zinc-blende GaSb (F-43m), Ga(Sb)–Ga(Sb) pair, lowest-energy configuration for each charge state
functional: hybrid DFT (HSE06)
remark: the pair may not be bound; not checked against measurements
formation enthalpy change ΔHf of the defect (q = -3, EF = E_VBM) at -1.5% hydrostatic volumetric strain: -70 meV
strain-induced change in formation energy of the defect in charge state -3 with the Fermi level at the valence band maximum, most favourable orientation, (001) biaxial strain of -2%: -448 meV
change in defect formation energy at -1% strain under uniaxial stress along [110] for charge state -3, most favorable orientation, Fermi level at the VBM: -261 meV
change in defect formation energy at +1% strain under uniaxial stress along [110] for charge state -3, most favorable orientation, Fermi level at the VBM: -96 meV

amorphous oxide with a metal composition of In:Ga:Zn = 2:3:1, O atom (neighbours Ga at 1.89 Å (which has 5 O), Zn at 2.12 Å (5 O), In at 2.24 Å (6 O), In at 2.33 Å (6 O)), quenched structure 3, no defects, broadening of 1 eV, energy axis shifted so the ZnO peak matches experiment
functional: r2SCAN with a full core hole
remark: such values missed their lab check; a learned potential made the glass
oxygen K-edge XAS onset (0.25 Mb cross-section threshold): 531.85 eV
O K-edge XAS intensity-weighted average energy (IWAE, 528–548 eV): 538.31 eV
location of the 1st of 2 maxima in the O K-edge absorption cross-section: 533.2 eV
O K-edge absorption peak energy (2nd of 2 peaks): 538.4 eV

bare Mo(110), band of the symmetric C-H stretch of CH3 bonded to Al (one mode per cell) at the reacting site after the step AlHMe2 → AlMe2* + H*, 1.1 nm² cell
functional: DFT-PBEsol
remark: not checked against measurements; the product may have lower forms
integrated IR absorption intensity per cell, polarised along the surface normal: 3.9 km/mol

Si-I, Se(Si)–Sb(Si) pair, charge 0, spin 1/2, about C3v symmetry, nucleus: Si with 4 Si at 2.36 Å, 3.67 Å from the atom with the most spin, mean of 6 alike
functional: hybrid DFT (HSE06)
remark: probably depends on the cell's size
Voronoi spin population of the atom: 0.012 electrons
s-projected spin magnetization within the atom's PAW sphere: 0.001 electrons
local p-channel spin population (PAW-sphere projection): 0.001 electrons
Nd↑ − Nd↓ in the atom's PAW sphere: 0.001 electrons

Ga on As's site near the interface of Al2O3 on In0.5Ga0.5As(110), 5.1 Å into the In0.5Ga0.5As from interface 1, the upper (110) face of In0.5Ga0.5As against Al2O3, at a site bonded to 2 Ga + 2 In
functional: hybrid DFT (HSE06)
remark: one site in one model; shallow levels aren't counted
thermodynamically stable charge state for EF at the In0.5Ga0.5As valence band maximum: 0.00 e
stable charge state for the Fermi level at the In0.5Ga0.5As conduction band minimum: -1 e

amorphous In-Ga mixed oxide with a molar In-to-Ga ratio of 3:1, O atom (bonded to 3 In and 1 Ga; 3.62 Å from the defect) at interstitial H (charge -1; as H on metal; nearest metals In at 1.7 Å, In at 2.1 Å, In at 2.9 Å, Ga at 3.0 Å and In at 3.6 Å)
functional: LAK on r2SCAN geometries
remark: such values missed their lab check; a learned potential made the glass; usually not the lowest form at this charge; includes a lasting rearrangement of the glass
NQCC C_Q for ¹⁷O: 2.48 MHz

tetragonal SrTiO3, Tc(Ti) defect, charge 0, spin 3/2, about C1 symmetry, nucleus: O with 1 Ti at 1.92 Å, 1 Tc at 1.99 Å and 3 Sr at 2.71 to 2.78 Å, 1.99 Å from the atom with the most spin, mean of 2 alike
functional: hybrid DFT (HSE06)
remark: some of the distortion may be the host's own
principal component of A(¹⁷O) with the smallest absolute value: -1.47 MHz
intermediate-magnitude principal value of the ¹⁷O hyperfine tensor: -1.71 MHz
largest-magnitude principal value of the ¹⁷O hyperfine tensor: 4.71 MHz
A_iso^core(¹⁷O): 2.53 MHz

a 5-atom Nb cluster on bare θ-TaN(0001), ending in Ta, lowest form found, unreacted with the surface
functional: RPBE
remark: the same calculation in r2SCAN+rVV10 missed its lab check
per-atom dissociation energy of the supported cluster into isolated adatoms: 0.50 eV
ΔE for detaching one adatom to infinite separation on the surface: 0.47 eV
energy per atom relative to the bulk metal: 0.28 eV
E_bind per atom, free-atom reference (positive = stable): 6.10 eV
reaction energy for dissociation into adsorbed fragments of 3 and 2 atoms: 0.34 eV